First-principles data

compound, space group, theory, result
SrS2, I4/mcm, r2SCAN shifted to the HSE06 gap, n⊥c (λ = 589 nm) 2.42; c-axis refractive index at 589 nm 2.14
Ag(BF4)2, "C2/m, #12", r2SCAN+rVV10 shifted to the HSE06 gap, "refractive index (589 nm, 45° from c) 1.46; real part of the refractive index for E ∥ b at 589 nm 1.48; refractive index at 589 nm in a direction 43° from the a axis 1.81"